Compound; Symmetry; System; Functional; Remark; Result
Mg3In2SnO8; Cm; neutral O vacancy (site 5 of 8), 28-atom cell, from the pure elements; AM05; doubtful: it includes the strain energy of another functional's geometry; energy of formation 4.27 eV
Pb5S8Sn3; Pmm2; -; SCAN+rVV10; -; calculated VBM–CBM gap 0.16 eV
CuInSe3Sr; P21/m; neutral vacancy on the Cu sublattice (V_Cu), 24-atom cell; r2SCAN; doubtful; "net spin magnetization integrated over the cell 0.333 μB; maximum local spin moment 0.052 μB"
Al2GaPSb2; Imm2; (100) slab, 4.2 Å film; vdW-DF2; -; calculated direct band gap 1.880 eV
Fe2Se4Sr; I4/m; -; PBEsol; -; "mean density of states in a window of roughly ±0.4 eV centred on EF 0.757 states/eV per atom; electron spin polarization in an energy window around EF -8.83 %; maximum local spin moment 0.371 μB"
K2HgGeSe4; I-42m; -; r2SCAN+SOC; -; directional harmonic mean hole mass ⟨1/mh*⟩⁻¹ 0.804 m₀
KO3Ru; R-3m; (10-11) slab, 4.5 Å film; r2SCAN; -; calculated VBM–CBM gap 0.00 eV
La3Sb4Y; Cmmm; -; sX-LDA; -; mean density of states in a window of roughly ±0.4 eV centred on EF 0.127 states/eV per atom
GeO8Zr3; I-42m; neutral Ge antisite on the Zr site (Ge_Zr) (4-fold site), 24-atom cell; M06-SX; -; "calculated maximum bandgap in the neighbourhood of the Fermi energy 6.233 eV; calculated electronic gap between occupied and empty levels 6.233 eV"
HgNaPS4; I-4; (100) slab, 12.7 Å film; r2SCAN; doubtful: the cells may differ in a second way, such as a distortion that only some of them made, so their differences needn't come from the stated change; electron affinity (EA) 3.26 eV
TiNbV; P4/nmm; neutral V vacancy, 24-atom cell; r2SCAN; -; mean density of states in a window of roughly ±0.4 eV centred on EF 1.373 states/eV per atom
MgIrZn; I4mm; -; MS-B86bl; doubtful: it includes the strain energy of another functional's geometry; ΔHf -0.23 eV atom⁻¹